Within transition-state theory on rev-vdW-DF2//r2SCAN+rVV10, the reaction O-[C10H23Si]* + Ru(EtCp)2 → O-Ru(EtCp)* + [C10H23Si]EtCp (Ru(EtCp)2 = bis(ethylcyclopentadienyl)ruthenium) at a full inhibitor layer of (dimethylamino)dimethyl(octyl)silane (bound by SiMe2(nOct)(NMe2) + H* → SiC10H23* + C2H7N; 0.7 per nm²) on SiOCH model surface of methylated a-SiO₂ (2.8 Si-CH₃/nm², 1.4 OH/nm²) (in-plane cell area 1.45 nm², pressure of the gas 10 Pa) (remark: not checked against measurements; a higher saddle may lie on the way; from a constrained structure, not a true saddle; one patch of a glass that a learned potential made; the slab may have a lower form; with estimated vibrations) is found to have a log10 of the net rate per site in s⁻¹, ignoring competing reactions (150 °C) of -37.9, a log10 of the net rate per site in s⁻¹, ignoring competing reactions (250 °C) of -29.7 and a log10 of the net rate per site in s⁻¹, ignoring competing reactions (350 °C) of -24.6.
Within transition-state theory on ωB97M-V//r2SCAN+rVV10, the reaction N-H* + HfCp(NMe2)3 → N-Hf(C5H5)(NMe2)2* + HNMe2 (HfCp(NMe2)3 = (cyclopentadienyl)tris(dimethylamido)hafnium) at a full inhibitor layer of butanal (bound by butanal → C4H8O*; 0.9 per nm²) on NH₂/NH-terminated amorphous Si₃N₄ (4.3 NH₂/nm², 4.3 NH/nm²) (in-plane cell area 1.16 nm², pressure of the gas 10 Pa) (remark: not checked against measurements; its edge-sharing tetrahedra may be unusually reactive; one patch of a glass that a learned potential made; the slab has a lower form; with estimated vibrations) is found to have a log10 of the net rate per site in s⁻¹, ignoring competing reactions (150 °C) of 1.1, a log10 of the net rate per site in s⁻¹, ignoring competing reactions (250 °C) of 0.3 and a log10 of the net rate per site in s⁻¹, ignoring competing reactions (350 °C) of -0.4.
The reaction C5H9O2* + H2 → tBuCOOH + H* at a full inhibitor layer of pivalic acid (bound by tBuCOOH → C5H9O2* + ½ H2; 3.4 per nm²) on bare Cu(111) (1.48 nm² cell, gas at 10 Pa) was studied in transition-state theory on optB88-vdW//r2SCAN+rVV10 (remark: r2SCAN+rVV10 missed its lab check on layers' densities and losses), where its log10 of the net rate per site in s⁻¹, ignoring competing reactions (150 °C) equals -4.9, its log10 of the net rate per site in s⁻¹, ignoring competing reactions (250 °C) equals -3.5, its log10 of the net rate per site in s⁻¹, ignoring competing reactions (350 °C) equals -2.6 and its log10 of the net rate per site in s⁻¹, ignoring competing reactions (450 °C) equals -1.8.
Within transition-state theory on optB88-vdW//r2SCAN+rVV10, the reaction [C11H19O2]* + HfCp(NMe2)3 → NMe2* + [C11H19O2]Hf(C5H5)(NMe2)2* (HfCp(NMe2)3 = (cyclopentadienyl)tris(dimethylamido)hafnium) at a full inhibitor layer of 2,2,6,6-tetramethyl-3,5-heptanedione (enol) (bound by Hthd + OH* → C11H19O2* + H2O; 1.7 per nm²) on amorphous HfO₂ with 6.7×10¹⁴ OH/cm² (in-plane cell area 1.19 nm², pressure of the gas 10 Pa) (remark: not checked against measurements; from a constrained structure, not a true saddle; one patch of a glass that a learned potential made; the final products' energy is unknown; with estimated vibrations) is found to have a log10 of the net rate per site in s⁻¹, ignoring competing reactions (150 °C) of -50.8, a log10 of the net rate per site in s⁻¹, ignoring competing reactions (250 °C) of -42.4 and a log10 of the net rate per site in s⁻¹, ignoring competing reactions (350 °C) of -36.8.
The reaction O-H* + Si(nPr)(OMe)3 → O-Si(nPr)(OMe)2* + MeOH (Si(nPr)(OMe)3 = trimethoxy(propyl)silane) on amorphous TiO₂ with 4.1×10¹⁴ OH/cm² (in-plane cell area 1.46 nm², pressure of the gas 10 Pa) was studied in transition-state theory on optB88-vdW//r2SCAN+rVV10 (remark: r2SCAN+rVV10 missed its lab check on sticking probabilities; one patch of a glass that a learned potential made; the saddle covers only part of the step; the saddle may be that of another motion; with estimated vibrations), where its log10 of the net rate per site in s⁻¹, ignoring competing reactions (150 °C) equals 3.4, its log10 of the net rate per site in s⁻¹, ignoring competing reactions (250 °C) equals 2.1, its log10 of the net rate per site in s⁻¹, ignoring competing reactions (350 °C) equals 0.9 and its log10 of the net rate per site in s⁻¹, ignoring competing reactions (450 °C) equals 0.0.
The reaction Mo(cht)(CO)3 → Mo(cht)(CO)2* + CO (Mo(cht)(CO)3 = tricarbonyl(cycloheptatriene)molybdenum) at a full inhibitor layer of bis(dimethylamino)dimethylsilane (bound by SiMe2(NMe2)2 + H* → SiC4H12N* + C2H7N; 1.8 per nm²) on amorphous Al₂O₃ with 7.2×10¹⁴ OH/cm² (in-plane cell area 1.11 nm², pressure of the gas 10 Pa) was studied in transition-state theory on HSE06-D3(BJ)//r2SCAN+rVV10 (remark: not checked against measurements; from a constrained structure, not a true saddle; one patch of a glass that a learned potential made; the constraint may raise the top; the slab has a lower form; with estimated vibrations), where its log10 of the net rate per site in s⁻¹, ignoring competing reactions (150 °C) equals -23.9, its log10 of the net rate per site in s⁻¹, ignoring competing reactions (250 °C) equals -19.8 and its log10 of the net rate per site in s⁻¹, ignoring competing reactions (350 °C) equals -17.0.
Within transition-state theory on optB88-vdW//r2SCAN+rVV10, the reaction HfCl4 → HfCl3* + Cl* at a full inhibitor layer of butylamine (bound by BuNH2 → C4H10N* + ½ H2; 6.1 per nm²), less one molecule per cell, on clean W(110) (in-plane cell area 1.48 nm², pressure of the gas 10 Pa) (remark: not checked against measurements; from a constrained structure, not a true saddle; the inhibitors move aside, over an unknown barrier; the product can fall back, so it assumes a further step that takes 1 s; the top may be a constrained point on the way into the layer; with estimated vibrations) is found to have a log10 of the net rate per site in s⁻¹, ignoring competing reactions (150 °C) of -21.2, a log10 of the net rate per site in s⁻¹, ignoring competing reactions (250 °C) of -19.6 and a log10 of the net rate per site in s⁻¹, ignoring competing reactions (350 °C) of -18.7.
Within transition-state theory on r2SCAN+rVV10, the reaction Hf(OiPr)4 → C12H27HfO4* + H* (by C-H scission, on the surface's metal atoms; Hf(OiPr)4 = tetraisopropoxohafnium) on bare (100) face of TiN (in-plane cell area 1.78 nm², pressure of the gas 10 Pa) (remark: this method missed its lab check on sticking probabilities; assumes that the H is carried off) is found to have a log10 of the net rate per site in s⁻¹, ignoring competing reactions (150 °C) of -7.5, a log10 of the net rate per site in s⁻¹, ignoring competing reactions (250 °C) of -3.7, a log10 of the net rate per site in s⁻¹, ignoring competing reactions (350 °C) of -1.1 and a log10 of the net rate per site in s⁻¹, ignoring competing reactions (450 °C) of 0.8.
The reaction Ru(chd)(CO)3 → C9H7O3Ru* + H* (by C-H scission; Ru(chd)(CO)3 = tricarbonyl(1,3-cyclohexadiene)ruthenium) at a full inhibitor layer of ethanol (bound by EtOH → C2H5O* + ½ H2; 5.7 per nm²) on clean Ru(0001) (in-plane cell area 1.57 nm², pressure of the gas 10 Pa) was studied in transition-state theory on rev-vdW-DF2//r2SCAN+rVV10 (remark: not checked against measurements; an unconfirmed saddle; no path to this product was searched; the inhibitors move aside, over an unknown barrier; with estimated vibrations), where its log10 of the net rate per site in s⁻¹, ignoring competing reactions (150 °C) equals -20.8, its log10 of the net rate per site in s⁻¹, ignoring competing reactions (250 °C) equals -17.6 and its log10 of the net rate per site in s⁻¹, ignoring competing reactions (350 °C) equals -15.3.
The reaction Ru(dmbd)(CO)3 → C9H9O3Ru* + H* (by C-H scission; Ru(dmbd)(CO)3 = tricarbonyl(2,3-dimethylbutadiene)ruthenium) on amorphous WO₃ with an OH density of 4.1 nm⁻², as a model of native W oxide (in-plane cell area 1.46 nm², pressure of the gas 10 Pa) was studied in transition-state theory on HSE06-D3(BJ)//r2SCAN+rVV10 (remark: r2SCAN+rVV10 missed its lab check on sticking probabilities; one patch of a glass that a learned potential made; the product can fall back, so it assumes a further step that takes 1 s; with estimated vibrations), where its log10 of the net rate per site in s⁻¹, ignoring competing reactions (150 °C) equals -24.7, its log10 of the net rate per site in s⁻¹, ignoring competing reactions (250 °C) equals -22.9, its log10 of the net rate per site in s⁻¹, ignoring competing reactions (350 °C) equals -21.7 and its log10 of the net rate per site in s⁻¹, ignoring competing reactions (450 °C) equals -20.7.